{"formula": "aqueous cleavage of the Si-Si bond of Si(OSiH3)(SiH3)(OH)-SiH3 (a cluster model of silicon with oxygen) by water", "case": "neat H₂O, associative path, 3 added explicit H₂O", "xc": "ωB97M-V/C-PCM//B3LYP-D4", "remark": "this method missed its lab check", "Gibbs energy of the reactant complex relative to the separated reactants (25 °C) [kJ/mol]": 20.0, "Gibbs energy of the first intermediate relative to the separated reactants (adduct, 25 °C) [kJ/mol]": 93.9, "Gibbs energy of the second transition state relative to the separated reactants (Si-Si breaks, 25 °C) [kJ/mol]": 97.6, "Gibbs energy of the second intermediate relative to the separated reactants (with the bond broken and a new group on the center, 25 °C) [kJ/mol]": 80.1, "Gibbs energy of the product complex relative to the separated reactants (25 °C) [kJ/mol]": -99.2}